Simulation summary

KNaSmTaO₅ (space group P4/nmm), (100) face, thickness t = 5.7 Å by GGA-PBEsol → γ_surf 0.76 J/m^2
Sc₄IrCoNi₂ (space group R-3m), (11-20) face, thickness t = 4.4 Å by MACE-MPA-0 (machine-learned potential) → γ_surf 1.24 J/m^2